First-principles data

Compound	Space group	Case	Method	Remark	Result
B-Nb₂O₅	C2/c	vanadium replacing Nb	HSE06	this method missed its lab check on levels	ZPL (h⁺ capture at q = -1) 2.38 eV; reorganisation energy λ for hole capture by a centre of charge -1 1.12 eV; mean energy of the phonons coupled to hole capture by a centre of charge -1 82 meV; S (Huang–Rhys, lower bound) for h⁺ capture at q = -1 13.6; classical activation energy for non-radiative capture of a hole by the defect with charge -1 0.36 eV; peak photon energy emitted if hole capture by the -1 charge state is radiative 1.27 eV
Ga₃AlP₄	P4̄3m	Fe replacing Ga, alloy with an ordered atomic arrangement	r2SCAN with HSE06 band edges	this method missed its lab check on levels	E_ZPL (electron capture, initial charge 0) 1.23 eV; dFC (electron capture, initial charge state 0) 0.14 eV; mean energy of the phonons coupled to electron capture by a center of charge 0 30 meV; lower bound to the Huang-Rhys S factor for electron capture at a centre in charge state 0 4.8; classical barrier for nonradiative electron capture in the 0 charge state 2.08 eV; PL band width W(300 K) for electron capture by the 0 state 0.21 eV
Zn4SeS3	P-43m	As on S's site, an ordered alloy	HSE06	not checked against measurements	E_ZPL (electron capture, initial charge 0) 2.01 eV; dFC (electron capture, initial charge state 0) 0.49 eV; mean energy of the phonons coupled to electron capture by a center of charge 0 25 meV; lower bound to the Huang-Rhys S factor for electron capture at a centre in charge state 0 19.2; classical barrier for nonradiative electron capture in the 0 charge state 1.19 eV; emission peak energy for radiative electron capture in charge state 0 1.52 eV
MgZn₇Se₈	F4̄3m	interstitial Mo atom, alloy with an ordered atomic arrangement	HSE06	a lower state may be missing; this method missed its lab check on levels	ZPL (h⁺ capture at q = +1) 1.43 eV; reorganisation energy λ for hole capture by a centre of charge +1 0.27 eV; mean energy of the phonons coupled to hole capture by a centre of charge +1 26 meV; S (Huang–Rhys, lower bound) for h⁺ capture at q = +1 10.6; classical activation energy for non-radiative capture of a hole by the defect with charge +1 1.22 eV; peak photon energy emitted if hole capture by the +1 charge state is radiative 1.15 eV
GaAlSb₂	P4̄m2	C replacing Ga, alloy with an ordered atomic arrangement	DD-RSH-CAM	this method missed its lab check on levels	ZPL (h⁺ capture at q = 0) 0.58 eV; reorganisation energy λ for hole capture by a centre of charge 0 0.11 eV; mean energy of the phonons coupled to hole capture by a centre of charge 0 25 meV; S (Huang–Rhys, lower bound) for h⁺ capture at q = 0 4.4; classical activation energy for non-radiative capture of a hole by the defect with charge 0 0.48 eV; peak photon energy emitted if hole capture by the 0 charge state is radiative 0.47 eV
InAlP₂	P4̄m2	Hf replacing Al	r2SCAN with HSE06 band edges + a polaron self-interaction correction	this method missed its lab check on levels	ZPL (h⁺ capture at q = 0) 1.66 eV; reorganisation energy λ for hole capture by a centre of charge 0 0.13 eV; spectral width of the emission at T = 300 K (h⁺ capture, initial q = 0) 0.19 eV
GaAl₃P₄	P4̄3m	Ba replacing Al, alloy with an ordered atomic arrangement	DD-RSH-CAM	a lower state may be missing; this method missed its lab check on levels	E_ZPL (electron capture, initial charge 0) 1.28 eV; dFC (electron capture, initial charge state 0) 0.22 eV; mean energy of the phonons coupled to electron capture by a center of charge 0 28 meV; lower bound to the Huang-Rhys S factor for electron capture at a centre in charge state 0 7.7; classical barrier for nonradiative electron capture in the 0 charge state 1.28 eV; emission peak energy for radiative electron capture in charge state 0 1.06 eV
Al₇BN₈	Cm	interstitial Ar atom, alloy with an ordered atomic arrangement	DD-RSH-CAM	the carriers may be the host's own; a lower state may be missing; the guest may have taken a host atom's site; this method missed its lab check on levels	E_ZPL (electron capture, initial charge +3) 4.17 eV; dFC (electron capture, initial charge state +3) 1.41 eV; mean energy of the phonons coupled to electron capture by a center of charge +3 95 meV; lower bound to the Huang-Rhys S factor for electron capture at a centre in charge state +3 14.8; classical barrier for nonradiative electron capture in the +3 charge state 1.35 eV; emission peak energy for radiative electron capture in charge state +3 2.76 eV
MgZnO₂	Pmc2₁	Fe replacing Zn, alloy with an ordered atomic arrangement	r2SCAN with HSE06 band edges	this method missed its lab check on levels	ZPL (h⁺ capture at q = 0) 3.24 eV; reorganisation energy λ for hole capture by a centre of charge 0 0.89 eV; mean energy of the phonons coupled to hole capture by a centre of charge 0 69 meV; S (Huang–Rhys, lower bound) for h⁺ capture at q = 0 12.8; classical activation energy for non-radiative capture of a hole by the defect with charge 0 1.56 eV; spectral width of the emission at T = 300 K (h⁺ capture, initial q = 0) 0.63 eV
Zn2SnO4	P4122	K on Zn's site, on the 4c site with 4 O neighbours at a mean 1.99 Å	DD-RSH-CAM	a lower state may be missing; a charge may not be stable; this method missed its lab check on levels	E_ZPL (electron capture, initial charge 0) 2.93 eV; dFC (electron capture, initial charge state 0) 1.16 eV; mean energy of the phonons coupled to electron capture by a center of charge 0 57 meV; lower bound to the Huang-Rhys S factor for electron capture at a centre in charge state 0 20.4; classical barrier for nonradiative electron capture in the 0 charge state 0.67 eV; emission peak energy for radiative electron capture in charge state 0 1.77 eV
GaAl₇N₈	Cm	Sr replacing Ga, alloy with an ordered atomic arrangement	r2SCAN with HSE06 band edges + a polaron self-interaction correction	this method missed its lab check on levels	E_ZPL (electron capture, initial charge 0) 3.50 eV; dFC (electron capture, initial charge state 0) 0.74 eV; mean energy of the phonons coupled to electron capture by a center of charge 0 72 meV; lower bound to the Huang-Rhys S factor for electron capture at a centre in charge state 0 10.3; classical barrier for nonradiative electron capture in the 0 charge state 2.56 eV; PL band width W(300 K) for electron capture by the 0 state 0.58 eV
alpha-MoTe₂	-	interstitial N atom	DD-RSH-CAM	a lower state may be missing; this method missed its lab check on levels	E_ZPL (electron capture, initial charge +1) 0.79 eV; dFC (electron capture, initial charge state +1) 0.05 eV; emission peak energy for radiative electron capture in charge state +1 0.73 eV; PL band width W(300 K) for electron capture by the +1 state 0.12 eV
luzonite Ga3AlAs4	P-43m	Pd on Al's site, an ordered alloy	DD-RSH-CAM	-	E_ZPL (electron capture, initial charge 0) 1.18 eV
cubic CdS	F4̄3m	interstitial Ni atom	DD-RSH-CAM	a lower state may be missing; this method missed its lab check on levels	ZPL (h⁺ capture at q = +1) 2.20 eV; reorganisation energy λ for hole capture by a centre of charge +1 0.56 eV; mean energy of the phonons coupled to hole capture by a centre of charge +1 27 meV; S (Huang–Rhys, lower bound) for h⁺ capture at q = +1 21.1; classical activation energy for non-radiative capture of a hole by the defect with charge +1 1.20 eV; peak photon energy emitted if hole capture by the +1 charge state is radiative 1.64 eV
Ga₇AlAs₈	F4̄3m	Ru replacing Al, alloy with an ordered atomic arrangement	r2SCAN with HSE06 band edges	-	E_ZPL (electron capture, initial charge +1) 0.76 eV
sellaite (MgF₂)	-	Se replacing F	DD-RSH-CAM	this method missed its lab check on levels	ZPL (h⁺ capture at q = -1) 9.27 eV; reorganisation energy λ for hole capture by a centre of charge -1 2.02 eV; mean energy of the phonons coupled to hole capture by a centre of charge -1 47 meV; S (Huang–Rhys, lower bound) for h⁺ capture at q = -1 42.7; classical activation energy for non-radiative capture of a hole by the defect with charge -1 6.53 eV; peak photon energy emitted if hole capture by the -1 charge state is radiative 7.26 eV